{"formula": "rhombohedral Mg2HfGeO6", "sg": "R3", "xc": "hybrid DFT (HSE06)", "mixing enthalpy with respect to R-3 MgGeO3 and R-3 MgHfO3 [meV atom⁻¹]": 31.43}
{"formula": "GeAsSe", "sg": "C2/m", "case": "sheet, 5 layers", "xc": "HSE06+D3", "calculated bandgap energy [eV]": 1.19}
{"formula": "monoclinic Ca2Zn3In", "sg": "Cm", "case": "Hg on the In site, 1 in 4", "xc": "DFT (PBEsol)", "density of electronic states g(E) within roughly 0.4 eV on either side of the Fermi level [states/eV per atom]": 0.498}
{"formula": "monoclinic Ga6Te5Se", "sg": "Cm", "case": "isolated sheet, 2 layers", "xc": "PBEsol+D3(BJ)", "remark": "doubtful", "IP [eV]": 4.75}
{"formula": "wurtzite MgTe", "case": "Nb on the Mg site, 1 in 24", "xc": "r²SCAN+D3(BJ)", "cell spin magnetic moment [μ_B]": 3, "largest on-site spin moment [μ_B]": 2.148}
{"formula": "tetragonal Y2RuF2", "sg": "I4/mmm", "case": "(101) slab, 13.5 Å film", "xc": "PBEsol+DMFT", "largest long-lived d-shell local moment in the paramagnetic state [μ_B]": 0.068, "maximum instantaneous local moment of a d shell [μ_B]": 1.396, "quasi-particle mass in units of the bare band mass": 1.061}
{"formula": "SrRh2As2", "sg": "I4/mmm", "case": "(101) surface, 7.6 Å film", "xc": "DFT (r2SCAN)", "surface formation energy [J m⁻²]": 0.83}
{"formula": "hexagonal BaAuP", "sg": "P6_3/mmc", "case": "Sn on the P site, 5.56% Sn", "xc": "DFT (PBEsol)", "density of electronic states g(E) within roughly 0.4 eV on either side of the Fermi level [states/eV per atom]": 0.215}
{"formula": "tetragonal Rb2K2OBr2", "sg": "I4/mmm", "case": "(100) slab, 10.3 Å film", "xc": "MVS", "IP [eV]": 2.65}
{"formula": "monoclinic Pt3S2Se2Te2", "sg": "C2/m", "case": "(001) slab, 17.4 Å film", "xc": "hybrid DFT (HSE06)", "vacuum work function [eV]": 5.23}
{"formula": "monoclinic MgSn3Zn2O6", "sg": "Cm", "case": "neutral Mg on the Zn site (site 1 of 2), 24-atom cell, from the pure elements", "xc": "r²SCAN+D3(BJ)-ATM", "defect formation enthalpy ΔH_f [eV]": -2.32}
{"formula": "orthorhombic WMo3Se6Te2", "sg": "Imm2", "case": "neutral Se vacancy (site 2 of 3), 24-atom cell", "xc": "r²SCAN+rVV10", "mean radial displacement of the defect's first coordination shell (positive outward) [angstrom]": -0.034, "maximum atomic displacement in the host lattice [angstrom]": 0.062}